Calculated properties

transition-state theory on r2SCAN+rVV10 gives the reaction O-H* + Ta(NtBu)(NMe2)3 → O-Ta(NtBu)(NMe2)2* + HNMe2 (first ligand exchange) on (101) surface of α-cristobalite SiO₂ with 4.9 Q³ silanols per nm² (1.63 nm² supercell) (remark: this method missed its lab check on barriers; a barrierless path may exist; a lower path may exist) a common logarithm of the rate coefficient in s⁻¹ for reaction from the adsorbed state at T = 100 °C of 11.8, a common logarithm of the rate coefficient in s⁻¹ for reaction from the adsorbed state at T = 200 °C of 11.9, a common logarithm of the rate coefficient in s⁻¹ for reaction from the adsorbed state at T = 300 °C of 12.0 and a common logarithm of the rate coefficient in s⁻¹ for reaction from the adsorbed state at T = 400 °C of 12.1.
transition-state theory on HSE06-D3(BJ)//r2SCAN+rVV10 gives the reaction In(CH3)3(g) → In(CH3)2* + CH3* (dissociative adsorption) at two bonded surface atoms (bare Ge and bare Ge) on otherwise H-covered Ge(110) (1.36 nm² cell) (remark: r2SCAN+rVV10 missed its lab check on barriers) a log10 of the rate coefficient in s⁻¹ for crossing the barrier out of the adsorbed state at 300 °C of 11.0, a log10 of the rate coefficient in s⁻¹ for crossing the barrier out of the adsorbed state at 400 °C of 11.2 and a log10 of the rate coefficient in s⁻¹ for crossing the barrier out of the adsorbed state at 500 °C of 11.2.
transition-state theory on HSE06-D3(BJ)//r2SCAN+rVV10 gives the reaction N-H* + HfBr4 → N-HfBr3* + HBr (first ligand exchange) on β-Si3N4(0001) with 6.0 NH2 and 6.0 NH per nm² (1.50 nm² cell) (remark: r2SCAN+rVV10 missed its lab check on barriers; a lower path may exist; the products lie above the transition state) a log10 of the rate coefficient in s⁻¹ for crossing the barrier out of the adsorbed state at 100 °C of 4.0, a log10 of the rate coefficient in s⁻¹ for crossing the barrier out of the adsorbed state at 200 °C of 5.7, a log10 of the rate coefficient in s⁻¹ for crossing the barrier out of the adsorbed state at 300 °C of 6.8 and a log10 of the rate coefficient in s⁻¹ for crossing the barrier out of the adsorbed state at 400 °C of 7.5.